Computed values

monoclinic Tl2MnU2Se6 (#12)
functional: r2SCAN+rVV10
volume: 29.9 Å³/atom